compound & symmetry & system & theory & remark & result \\
\hline
cubic diamond (carbon) & - & complex formed by beryllium on a lattice site and sulfur on a lattice site, charge -1, spin 1/2, about Cs symmetry, nucleus: C with 3 C at 1.50 to 1.54 Å and 1 S at 1.78 Å, 1.78 Å from the atom with the most spin & hybrid DFT (HSE06) & - & isotropic ¹³C hyperfine coupling constant 164 MHz; ¹³C anisotropic hyperfine parameter b (A∥ = a + 2b) 9.54 MHz; ∫(ρ↑ − ρ↓) dV over the atom's Voronoi cell 0.095 electrons; l = 0 projected spin population in the atom's PAW sphere 0.022 electrons; atomic p spin population ρ$_{p}$ (PAW sphere) 0.052 electrons \\
4H-carborundum & P6$_{3}$mc, no. 186 & complex formed by a fluorine-on-carbon substitution and a vanadium-on-silicon substitution, 4H polytype, charge +3, spin 1/2, on the quasi-cubic site of C and the quasi-cubic site of Si, about C1 symmetry, nucleus: C with 3 Si at 1.86 to 1.92 Å and 1 V at 1.89 Å, 1.89 Å from the atom with the most spin & PBEsol on HSE06 geometries & - & isotropic ¹³C hyperfine coupling constant -11.4 MHz; ¹³C anisotropic hyperfine parameter b (A∥ = a + 2b) -1.09 MHz; ∫(ρ↑ − ρ↓) dV over the atom's Voronoi cell -0.020 electrons \\
alpha-aluminum(III) oxide & R-3c, no. 167 & complex formed by a carbon-on-oxygen substitution and a carbon-on-oxygen substitution, charge 0, spin 1, about C1 symmetry, nucleus: C with 1 C at 1.43 Å and 3 Al at 1.94 to 2.06 Å, part of the defect and with the most spin & PBEsol on HSE06 geometries & - & isotropic ¹³C hyperfine coupling constant 10.4 MHz; ¹³C anisotropic hyperfine parameter b (A∥ = a + 2b) -16.2 MHz; ∫(ρ↑ − ρ↓) dV over the atom's Voronoi cell 0.668 electrons \\
wurtzite AlN & P63mc & C on N's site next to O on N's site, charge -1, spin 1/2, about Cs symmetry, nucleus: C with 4 Al at 1.89 to 1.90 Å, part of the defect, 3.57 Å from the atom with the most spin & PBEsol on HSE06 geometries & this charge is never the stable one; rough, as it's sensitive to the k-mesh & isotropic ¹³C hyperfine coupling constant 10.1 MHz; ¹³C anisotropic hyperfine parameter b (A∥ = a + 2b) 0.52 MHz \\
monoclinic hafnium(IV) oxide & P2$_{1}$/c, no. 14 & complex formed by a carbon-on-oxygen substitution and a tin-on-hafnium substitution, charge -1, spin 1/2, on the O site with 4 Hf at a mean 2.20 Å, about C1 symmetry, nucleus: C with 1 Sn at 2.06 Å and 3 Hf at 2.24 to 2.31 Å, part of the defect and with the most spin & PBEsol on HSE06 geometries & this charge is never the stable one & isotropic ¹³C hyperfine coupling constant 38.4 MHz; ¹³C anisotropic hyperfine parameter b (A∥ = a + 2b) 56.4 MHz; ∫(ρ↑ − ρ↓) dV over the atom's Voronoi cell 0.672 electrons \\
germanium & - & complex formed by carbon on a lattice site and hydrogen in an interstitial position, at the measured lattice, charge 0, spin 1/2, about C3v symmetry, nucleus: C with 1 H at 1.11 Å and 3 Ge at 2.05 to 2.06 Å, part of the defect, 3.28 Å from the atom with the most spin & DD-PBE0 on HSE06 geometries & - & isotropic ¹³C hyperfine coupling constant 82.4 MHz; ¹³C anisotropic hyperfine parameter b (A∥ = a + 2b) 6.30 MHz; ∫(ρ↑ − ρ↓) dV over the atom's Voronoi cell 0.060 electrons \\
h-BN & P63/mmc & C on B's site next to Mg on B's site, at the measured lattice, charge +1, spin 1/2, about C1 symmetry, nucleus: C with 3 N at 1.31 to 1.40 Å, part of the defect, 4.02 Å from the atom with the most spin & PBEsol on HSE06 geometries & - & isotropic ¹³C hyperfine coupling constant -0.23 MHz; ¹³C anisotropic hyperfine parameter b (A∥ = a + 2b) -0.42 MHz; ∫(ρ↑ − ρ↓) dV over the atom's Voronoi cell 0.000 electrons \\